According to DFT-r2SCAN, O_i in yttrium carbodiimide (space group C2/m) has a binding energy of one added O atom of -0.30 eV, a volume that one added O atom takes up of 1.6 Å³ and a change of the cell's net moment with one O atom added of 0.00 μB. At the DFT-r2SCAN level, O_i in α-strontium metasilicate (space group C2/c) shows a binding energy of one added O atom of -1.21 eV, a volume that one added O atom takes up of 9.6 Å³ and a change of the cell's net moment with one O atom added of 0.00 μB. According to DFT-r2SCAN, O_i in Ca4Mn2O7 (space group Cmce) has a binding energy of one added O atom of 2.42 eV, a volume that one added O atom takes up of 0.2 Å³, a change of the cell's net moment with one O atom added of 0.00 μB and a size of the change of volume on adding one O atom of 0.17 Å³. At the DFT-r2SCAN level, interstitial O in ScRhAl5 (space group P4/mmm) shows a binding energy of one added O atom of 3.45 eV, a volume that one added O atom takes up of 8.8 Å³ and a change of the cell's net moment with one O atom added of 0.00 μB.